Simulation summary

At the DD-PBE0 on HSE06 geometries level, the complex formed by a vanadium substitutional on Si and a Mg substitutional on Si in 4H-silicon carbide in P6₃mc (4H polytype, charge 0, spin 1/2, on the hexagonal site of Si and the quasi-cubic site of Si, about C1 symmetry, nucleus: Si with 4 C at 1.86 to 1.89 Å, 1.86 Å from the atom with the most spin) shows an atomic spin population (Voronoi partitioning) of 0.004 electrons.

According to PBEsol ΔSCF on r2SCAN+rVV10 geometries, a Cl atom (bonded to W; one of 2 alike) of intact adsorbed WOCl4 on Ru(0001), with a quarter layer of O in hcp hollows (2×2) (coverage 0.99 per nm²) (remark: not checked against measurements; at best metastable, as a reacted form is lower) has a Cl 2p3/2 BE shift (after adding the work function of the surface without adsorbates, reference: Cl attached to W in WOCl₄ vapor) of -2.68 eV.